DFT results

We ran rVV10 on a neutral Zr-on-Hf antisite in Hf2ZrFe4Ge4 in C2/m (33-atom cell) and found that its density of electronic states g(E) within roughly 0.4 eV on either side of the Fermi level is 0.824 states/eV per atom, its spin polarization ratio near the Fermi energy is -29.50 %, its total spin magnetic moment of the cell is 16.6 μ_B and its maximum atom-resolved spin moment is 1.897 μ_B.

We ran r²SCAN+rVV10 on a Pb substitutional on Cu ($\mathrm{Pb_{Cu}}$) in orthorhombic copper germanium sulfide in Imm2 (1-in-10 replacement) and found that its density of electronic states g(E) within roughly 0.4 eV on either side of the Fermi level is 0.167 states/eV per atom.

We ran DFT (r2SCAN) on a Cd substitutional on Al ($\mathrm{Cd_{Al}}$) (3-fold site) in rhombohedral Hf$_2$Al$_2$Si$_2$C$_5$ in R3m (1-in-8 replacement) and found that its density of electronic states g(E) within roughly 0.4 eV on either side of the Fermi level is 0.133 states/eV per atom.

We ran GAM on rhombohedral K$_4$FeOsRu$_2$O$_{12}$ in R3m (remark: doubtful) and found that its density of electronic states g(E) within roughly 0.4 eV on either side of the Fermi level is 0.482 states/eV per atom and its spin polarization ratio near the Fermi energy is 12.24 %.